crystal	symmetry	case	functional	remark	surface energy [J/m²]
Sn₂Sb₂SeTe₄(010) slab	Cm, No. 8	9.1 Å slab	PET-MAD-S 1.6 (machine-learned potential)	-	0.21
rutile-type calcium bromide(001) slab	-	6.6 Å slab	PBEsol+D3	doubtful: it includes the strain energy of another functional's geometry	0.46
WAs₂ (tungsten diarsenide)	C2/m, No. 12	(100) surface plane, 4.0 Å slab	WC	doubtful: it includes the strain energy of another functional's geometry	1.44
Z-phase NbCrN(100) slab	-	4.5 Å slab	PET-OMAD-S (machine-learned potential)	-	3.02